DFT results

InAl5As6 in C2, #5 by PBEsol -> mean atomic volume 23.6 Å3/atom
BaSrFe4Se8 in P4/m, #83 by PBEsol (remark: not the ground state) -> mean atomic volume 21.6 Å3/atom
CoPtNi2Si5 in P3m1, #156 by MACE-MPA-0 (machine-learned potential) -> mean atomic volume 13.7 Å3/atom
ZnCdSn2As4 in P1 by MACE-MPA-0 (machine-learned potential) -> mean atomic volume 27.8 Å3/atom
Si2GeO6 in C2, #5 by LDA -> mean atomic volume 12.4 Å3/atom
Hf2ZrVMn2Si4 in Cm, #8 by PBEsol -> mean atomic volume 15.0 Å3/atom
Ti12Fe3Co in C2/m by r2SCAN -> mean atomic volume 14.8 Å3/atom
SrAgAlGa5 in P4mm, #99 by PET-OMAD-S (machine-learned potential) -> mean atomic volume 20.1 Å3/atom
Ge9C in R3m, #160 by r2SCAN -> mean atomic volume 20.7 Å3/atom
CaScAu4 in P4/mmm, #123 by r2SCAN -> mean atomic volume 19.7 Å3/atom
RbScGeCl6 in P312, #149 by PBEsol -> mean atomic volume 30.3 Å3/atom
Mg3NiAu2 in P4/mmm by SevenNet-l3i5 (machine-learned potential) -> mean atomic volume 16.8 Å3/atom